Calculated properties

NaAgO in No. 67, Co dopant on an Ag site, 1 out of 8 by r²SCAN => lattice constant a 5.597 Å, lattice constant b 6.132 Å, lattice constant c 5.288 Å, mean distance from the doped site to its 2 nearest neighbours 1.822 Å, change in volume per atom -1.081 %
Zr3GaN2 in No. 194 by r²SCAN => lattice constant a 3.239 Å, lattice constant c 19.43 Å
Cd2Zn3S5 in No. 8 by r²SCAN => lattice constant a 6.805 Å, lattice constant b 19.90 Å, lattice constant c 3.922 Å
Ti3SiO8 in P2/m by r²SCAN => lattice constant a 4.488 Å, lattice constant b 2.880 Å, lattice constant c 9.048 Å
Sr2In3 in No. 12, Pb dopant on an In site (site 1 of 3), 1 out of 18 by GGA-PBEsol => lattice constant a 11.06 Å, lattice constant b 11.07 Å, lattice constant c 5.149 Å, mean distance from the doped site to its 4 nearest neighbours 3.224 Å, change in volume per atom 0.550 %
In4Ga3AlN8 in No. 35, Pb dopant on an In site (site 3 of 3), 1 out of 8 by r²SCAN => lattice constant a 6.699 Å, lattice constant b 6.738 Å, lattice constant c 9.509 Å, mean distance from the doped site to its 4 nearest neighbours 2.227 Å, change in volume per atom 1.481 %
ZrPt2Si2 in No. 129 by r²SCAN => lattice constant a 3.902 Å, lattice constant c 10.60 Å, density 11.06 g/cm³, mean distance to the nearest neighbour 2.496 Å, shortest distance between two atoms 2.338 Å
In3Ga2P5 in No. 119, Te dopant on a P site (next to 2 Ga and 2 In), 10% Te-doped by r²SCAN => lattice constant a 4.122 Å, lattice constant c 28.84 Å, mean distance from the doped site to its 4 nearest neighbours 2.778 Å, change in volume per atom 4.538 %
MgTiPt6 in No. 123 by r²SCAN => lattice constant a 3.924 Å, lattice constant c 7.824 Å
InSbSe2 in No. 166 by r²SCAN => lattice constant a 4.202 Å, lattice constant c 21.36 Å, density 6.017 g/cm³, mean distance to the nearest neighbour 2.970 Å, shortest distance between two atoms 2.929 Å
RuAl2 in No. 70, Li dopant on an Al site, 1 out of 16 by r²SCAN => lattice constant a 4.662 Å, lattice constant b 7.945 Å, lattice constant c 8.863 Å, mean distance from the doped site to its 10 nearest neighbours 2.632 Å, change in volume per atom -0.477 %
AlSi2O6 in No. 21 by r²SCAN => lattice constant a 5.073 Å, lattice constant b 9.132 Å, lattice constant c 5.779 Å
hexagonal ZrO in P-62m by r²SCAN => lattice constant a 5.286 Å, lattice constant c 3.191 Å, density 6.918 g/cm³, mean distance to the nearest neighbour 2.184 Å, mean distance from Zr to its 3 nearest neighbours 2.224 Å
BaSrIrGa in Cm by GGA-PBEsol => lattice constant a 7.524 Å, lattice constant b 4.344 Å, lattice constant c 8.583 Å, density 6.025 g/cm³, mean distance to the nearest neighbour 2.867 Å, mean distance from Ga to its 3 nearest neighbours 2.508 Å
GeSiCSn in No. 8, Ga dopant on a Si site (site 3 of 3), 16.7% Ga-doped by r²SCAN => lattice constant a 18.92 Å, lattice constant b 3.708 Å, lattice constant c 6.541 Å, mean distance from the doped site to its 2 nearest neighbours 2.028 Å, change in volume per atom 0.899 %
ScZrN in P3m1, O substituting for N, 1 in 9 by r²SCAN => lattice constant a 3.248 Å, lattice constant c 5.330 Å, mean distance from the doped site to its 6 nearest neighbours 2.269 Å, change in volume per atom -0.403 %